Q: What does rev-vdW-DF2 give for Ir(acac)(CO)2 adsorbed on Ir(211) precovered with 1.6 acac per nm² (1.82 nm² cell, acac: acetylacetonate) (remark: this method missed its lab check on clean surfaces; the layer rearranges into a higher form than its reference, and a lower one may exist; the layer has a lower arrangement that the search missed; the search may have missed a lower arrangement of the layer)?
A: The E_ads (negative if bound) is -3.42 eV and the E_ads − E_ads(clean surface), positive if weaker is 0.94 eV.

Task: estimate the DFT (r2SCAN) result for Zn₂SnO₄ (P₄₁₂₂) with 12.5% of the Sn sites occupied by Ta (1.5×10²¹ cm⁻³) (periodic neutral impurities, r2SCAN lattice of the undoped host, spin-orbit coupling neglected) (remark: not checked against measurements).
Answer: mean position above Ev of the Ta d level in the conduction band 4.30 eV, lowest energy of the tantalum d level in the conduction band, referenced to the top of the valence band 3.86 eV, high-energy edge of the tantalum d level in the conduction band, measured from the top of the valence band 4.79 eV, filling factor of the Ta d level inside the conduction band (CB) 0.0 % and Ta character of the Ta d level in the conduction band 61 %

Q: What does PBEsol ΔSCF on r²SCAN+rVV10 geometries give for an O atom (bonded to Ru, and to Si of the surface; one of 2 alike) of intact adsorbed RuO4 on (110) face of silicon whose topmost atoms each carry a single hydrogen atom (surface coverage 0.80 nm⁻²) (remark: not checked against measurements; at best metastable, as a reacted form is lower; a bond of the surface opens; less sure, as electrons probably drifted into a level that the hole pulls down)?
A: The O 1s binding energy shift relative to O bonded to Ru in gas-phase RuO₄ is -3.51 eV.

Task: estimate the hybrid DFT (HSE06) result for Fe(Hf) in zircon-type HfO₄Si (charge -1, spin 5/2, about D2d symmetry, nucleus: O with 1 Si at 1.63 Å and 2 Hf at 2.12 to 2.27 Å, 4.49 Å from the atom with the most spin, mean of 4 alike).
Answer: ¹⁷O isotropic hyperfine coupling constant -0.41 MHz, anisotropic part b of the ¹⁷O hyperfine interaction (A∥ = a_iso + 2b) -0.25 MHz, e²qQ/h for ¹⁷O -2.92 MHz, quadrupolar asymmetry parameter ηQ 0.87, atomic spin population (Voronoi partitioning) 0.005 electrons and site-projected net spin of p character (PAW sphere) 0.004 electrons

Task: estimate the RPBE//rev-vdW-DF2 result for N₂H₄ adsorbed on Mo(321) already carrying 6.3 Br adatoms per square nanometre (surface cell area 1.11 nm²) (remark: the same calculation in rev-vdW-DF2 missed its lab check on clean surfaces).
Answer: E_ads (negative if bound) -0.48 eV and E_ads − E_ads(clean surface), positive if weaker 0.66 eV

Q: What does DFT (r2SCAN) give for O diffusion along the coincidence interface of Mo(110) with Si-terminated 3C-SiC(111) (surface cell ratio 6:5, misorientation 19.5°, ε1 = 2.3% and ε2 = 0.2% in SiC) (remark: this method missed its lab check; an idealized interface)?
A: The substitutional O energy relative to the most stable O site there is 0.59 eV and the energy of interstitial O above the most favourable O configuration there is 0.00 eV.

Q: What does PBE0-D3(BJ)//ωB97X-D3(BJ) give for an intermediate of the gas-phase ligand exchange MoCp2Cl2 + SiH3N(CH3)2 → Mo(N(CH3)2)Cp2Cl + SiH3Cl (S = 0, reacting bonds present: only the original Si-N and the newly formed Mo-N) (remark: not checked against measurements)?
A: The H − H(separated reactants) at 298 K is 76.9 kJ/mol.

Q: What does ωB97M-V//ωB97X-D3(BJ) give for gaseous ZrF3(AsH3) (name: (arsine)trifluorozirconium) (remark: not checked against measurements)?
A: The adiabatic EA (anion relaxes to weakly associated fragments) is 0.89 eV.

Task: estimate the hybrid DFT (HSE06) result for Fe(In) in zinc-blende InP [F4̄3m] (charge -1, spin 2, about D2d symmetry, nucleus: P with 4 In at 2.56 to 2.57 Å, 6.42 Å from the atom with the most spin, mean of 8 alike).
Answer: atomic spin population (Voronoi partitioning) 0.005 electrons, PAW-sphere s spin population of the atom 0.001 electrons and site-projected net spin of p character (PAW sphere) 0.003 electrons

Q: What does rev-vdW-DF2 give for the reaction Ru(acac)2(CO)2(g) + Al(C2H5)3(g) → RuAl(s) + 3/2 CHCCCH(g) + 3 C2H4(g) + 6 CO(g) + 7 H2(g) (acac: acetylacetonate) (remark: this method missed its lab check, putting depositions too far uphill)?
A: The ΔE_elec of reaction is 16.78 eV, the ΔG at 200 °C with each gas at 1 bar is 4.17 eV, the ΔG at 300 °C with each gas at 1 bar is 1.99 eV and the ΔG at 400 °C with each gas at 1 bar is -0.19 eV.

Task: estimate the r²SCAN+rVV10 result for a wurtzite AlN(0001) capacitor with short-circuited Al(111) electrodes (12 cation layers thick, fcc Al strained to match the film, abrupt interfaces, single domain) (remark: this method missed its lab check; an electrode reconstructed; includes any change in the interface's bonding).
Answer: n-type SBH difference between polarization states (away from minus toward the electrode) -0.11 eV and effective screening length of the electrodes -0.004 Å

Task: estimate the optB86b-vdW on r²SCAN geometries result for Si(N) in NV [P6̄m2] (Δμi ≤ 0 and vacancy E_f ≥ 0 as the only bounds on the rich limits, no limits from other compounds) (remark: not checked against measurements).
Answer: solution energy of Si under V-rich conditions, relative to bulk Si 4.02 eV and solution energy of Si under N-rich conditions, relative to bulk Si 6.76 eV

Task: estimate the DFT (r2SCAN) result for Niᵢ in c-In₂O₃ (at the energy minimum of the migration path) (remark: the supercell may bias an open shell's anisotropy; not checked against measurements).
Answer: algebraically smallest eigenvalue of Pij, the elastic dipole tensor, in the +2 charge state with EF at the valence-band edge (positive if the crystal expands) 6.0 eV, intermediate principal value of the elastic dipole tensor (positive = expansive) for charge state +2, Fermi level at the VBM 6.0 eV and most positive principal value of the elastic dipole tensor for charge state +2, Fermi level pinned at the VBM (positive for an expansive defect) 9.6 eV

Q: What does rev-vdW-DF2 give for the transition state for diffusion of O into the Si-terminated tetragonal WSi2(112) surface (the most weakly bound atom of an adsorbed layer of 4.8 O atoms/nm² (4 per cell), with the others left on the surface, between its most stable site up to 2.15 Å deep and that 2.15 to 4.3 Å deep)?
A: The perpendicular height of oxygen measured from the outermost atoms of the clean surface is -3.08 Å, the d_min(O–Si) is 1.82 Å, the d_min(O–W) is 1.98 Å, the nearest-neighbor O–O distance between this atom and the rest of the layer is 3.43 Å and the Bader charge of the oxygen atom is -1.51 e.

Q: What does DFT (r2SCAN) give for Geᵢ in C₂SiTi₃ [P6₃/mmc] (remark: not checked against measurements; it pushes an atom of Si off its site)?
A: The solution energy of Ge relative to bulk Ge is 1.02 eV.

Task: estimate the HSEsol result for the F(O)–Ca(Y) pair in cubic O₃Y₂ (most favourable atomic arrangement for each defect charge) (remark: the supercell may bias an open shell's anisotropy; not checked against measurements).
Answer: minimum dE_f/dε over defect orientations for biaxial tensile strain in the (001) plane, q = +1, EF at the VBM -58 meV/%, largest (most positive) strain derivative of the formation energy among defect orientations, (001) biaxial tension, charge state +1, Fermi level at the valence band maximum -18 meV/%, lowest slope of formation energy vs. tensile strain among defect orientations, uniaxial stress along [110], charge +1, Fermi level at the valence band maximum -26 meV/% and maximum strain derivative of the defect formation energy over orientations, uniaxial tension along [110], charge state +1, Fermi level at the VBM -5 meV/%

Task: estimate the r²SCAN+rVV10 result for a gain peak (mostly the symmetric N-H stretch of hydrogen-bonded NH2 bonded to Si) in the infrared difference spectrum (after less before, reacting groups only, field normal to the surface, 20 cm-1 line width) of the step N-H* + SiMe3(NMe2) → N-SiMe3* + HNMe2 on NH₂/NH-terminated β-Si₃N₄(101̄0) (4.5 NH₂ nm⁻², 4.5 NH nm⁻²) (cell area 1.3 nm²) (remark: such values missed their lab check in r2SCAN+rVV10; the product may have lower forms).
Answer: vibrational frequency in the harmonic approximation 3437 1/cm

Q: What does DFT (r2SCAN) give for N on O's site in anatase TiO2 [I41/amd] (net spin 0 μB at charge +1 and 1 μB at charge 0, in a metastable form at charge +1) (remark: one charge is never the lowest (negative U); a lower electronic state was found; such values missed their lab check)?
A: The emission FWHM at 0 K for electron capture in charge state +1 is 0.52 eV.

Task: estimate the r²SCAN ΔSCF on r²SCAN+rVV10 geometries result for a surface Si atom (bonded to 4 Ni and Si, and to N of the adsorbate; 0.1 Å above the adsorbate-free surface's top heavy atom; one of 2 alike) beside intact adsorbed Hf(NMe2)4 on bare Pnma-NiSi(010) (shortest cell edge along b) (surface coverage 0.44 nm⁻²) (remark: its lab check passed, but had no case like this; the thin slab distorts; the surface is metastable, as it has a lower form; partly dissociated, with a bond stretched by over 18%).
Answer: BE(Si 2p3/2) relative to the Fermi edge with single-line experimental calibration 99.68 eV, silicon 2p3/2 core-electron binding energy shift (ΔCEBE) from the same level in the substrate 0.11 eV, Si 2p3/2 XPS shift due to initial-state effects, measured from the substrate's own peak 0.01 eV and Si 2p3/2 core-level shift from the substrate line (final-state part only) 0.10 eV

Q: What does PBEsol on rescaled r²SCAN geometries give for a free-standing 0.21 nm thick (11-20) film of Pd2Al3 [P-3m1] (1 atomic layer) (remark: not checked against measurements)?
A: The formation energy per atom relative to the parent bulk crystal at 0 K is 1.355 eV/atom and the excess energy normalized by the nominal surface area at 0 K is 1.45 J/m².

Task: estimate the DD-RSH-CAM result for I(As) in zinc-blende AsB.
Answer: highest stable defect charge state 2 e and minimum stable charge q_min 0.00 e

Task: estimate the TASK on r²SCAN+rVV10 geometries result for a shorted capacitor of wurtzite Al0.67Sc0.33N (0001) on Pt(111) and under Ti(0001) (8 cation planes thick, ordered alloy with zigzag chains of the rarer cation, fcc Pt and hcp Ti strained to fit the film, single domain, polarized toward the top interface) (remark: the same calculation in HSE06 missed its lab check; an electrode reconstructed; an interface reacted).
Answer: electron barrier Φe at the interface with negative bound polarization charge 1.97 eV, electron Schottky barrier height with polarization pointing toward the interface 1.20 eV, hole barrier height for polarization directed away from the interface 1.65 eV and p-type Schottky barrier with polarisation pointing towards the interface 2.42 eV

Q: What does hybrid DFT (HSE06) give for P on Si's site next to Zr on Si's site in α-quartz SiO2 [P3221] (charge 0, spin 1/2, about C1 symmetry, nucleus: O with 1 Si at 1.63 Å and 1 P at 1.64 Å, 1.64 Å from the atom with the most spin) (remark: this charge is never the stable one)?
A: The ¹⁷O isotropic hyperfine coupling constant is -163 MHz, the anisotropic part b of the ¹⁷O hyperfine interaction (A∥ = a_iso + 2b) is -22.1 MHz, the e²qQ/h for ¹⁷O is -6.39 MHz, the quadrupolar asymmetry parameter ηQ is 0.32, the atomic spin population (Voronoi partitioning) is 0.142 electrons and the PAW-sphere s spin population of the atom is 0.018 electrons.

Q: What does CCSD(T)//ωB97X-D3(BJ) give for the gas-phase dissociative ionization e⁻ + GaMe2(nBu) → GaMe(nBu)⁺ + CH3 + 2 e⁻ (remark: not checked against measurements)?
A: The 0 K thermochemical threshold energy is 8.87 eV.

Q: What does LAK on r²SCAN geometries give for an O atom (bonded to 1 In and 3 Zn; 3.53 Å from the defect) at an O vacancy (charge +2; the missing O was bonded to 2 In and 2 Zn; nearest metals Zn at 2.1 Å, Zn at 2.2 Å, In at 2.3 Å, In at 2.8 Å and In at 3.3 Å) in amorphous In-Zn oxide (In:Zn = 1:1) (remark: such values missed their lab check; a learned potential made the glass)?
A: The ¹⁷O quadrupole coupling C_Q (eQV_zz/h) is -1.03 MHz.

Q: What does r²SCAN + one-dimensional multiphonon theory with HSE06 coupling give for Cd(Ga) in beta-Ga₂O₃ [C2/m] (Ga sublattice position coordinated by 6 O atoms, mean separation 2.00 Å, total spin magnetization 2 μB (charge state +1), 1 μB (charge state 0)) (remark: the host also self-traps holes; such values missed their lab check badly, and real capture can be far faster)?
A: The direct MPE hole capture cross section at room temperature (initial charge 0) is 1.7e-17 cm².

Task: estimate the rev-vdW-DF2 result for a 5-layer stack of InSe in AbbA BccB CaaC AbbA CaaC stacking (stacking sequence read from the bottom up, capital letters denote anions) (remark: not checked against measurements).
Answer: lattice parameter fixed to that of the isolated monolayer 4.035 Å, potential step ΔV (upper minus lower vacuum) -9.7 mV and P_2D (out of plane, positive upward) -0.086 pC/m

Q: What does rev-vdW-DF2//r²SCAN+rVV10 give for MoO₂Cl₂ adsorbed on hydroxylated tetragonal SrTiO₃(001), SrO-terminated, with 3.3 OH bridging two Sr and 3.3 lattice OH per nm² (adsorbed without dissociation, 0.83/nm²) (remark: not checked against measurements; the real surface's reconstruction is left out; the surface is metastable, as it has a lower form; at best metastable, as a reacted form is lower in r2SCAN+rVV10)?
A: The adsorption energy E_ads (negative = exothermic) is -2.95 eV.

Task: estimate the ωB97X-D3(BJ) result for the transition state for the gas-phase protolysis reaction WCl₃F₂ + HF → WCl₂F₃ + HCl (on the doublet potential energy surface).
Answer: breaking W–Cl bond length 2.55 Å, Mayer bond index of the breaking W···Cl bond 0.51, breaking H–F bond length 1.29 Å, Mayer bond index of the breaking H···F bond 0.30, W···F separation in the nascent bond 2.06 Å and Mayer bond order (MBO) of the W–F bond being formed 0.55

Q: What does optB86b-vdW on r²SCAN geometries give for Cr diffusing by the vacancy mechanism in Si₂Zr [Cmcm] (substitutional on the Zr site, bound to V_Zr, lattice parameters c < a < b) (remark: not checked against measurements; an upper bound; activation energies built on it missed their lab check)?
A: The migration barrier Em (∥ [100]) is 4.05 eV, the upper bound on Em for in-plane migration in (010) is 4.23 eV, the upper bound on the barrier to 3D long-range migration, Em is 5.47 eV and the peak energy of the highest impurity–vacancy exchange step, measured from the most strongly bound impurity–vacancy pair is 3.02 eV.

Task: estimate the TASK result for S added to a threefold-coordinated Si atom (bonded to three O) near the interface of SiO₂ with the polar surfaces of 4H-SiC (4.6 Å from interface 1 on the amorphous SiO₂ side, Si-face (0001) 4H-SiC/SiO₂ interface) (remark: one site in one model; a lower structure may be missing; the same calculation in HSE06 missed its lab check).
Answer: thermodynamic charge-state transition energy (0/-1) measured from the valence band top of 4H-SiC 1.32 eV

Task: estimate the hybrid DFT (HSE06) result for the Hf(Zr)–C(O) pair in m-O₂Zr (charge +1, spin 1/2, on the O site with 3 Zr at a mean 2.09 Å, about C1 symmetry, nucleus: Hf with 6 O at 2.08 to 2.27 Å and 1 C at 2.22 Å, part of the defect, 2.22 Å from the atom with the most spin) (remark: the isotropic part lacks core polarization).
Answer: isotropic hyperfine coupling constant of ¹⁷⁷Hf -15.4 MHz and dipolar ¹⁷⁷Hf hyperfine coupling constant T (A∥ = a_iso + 2T) 1.44 MHz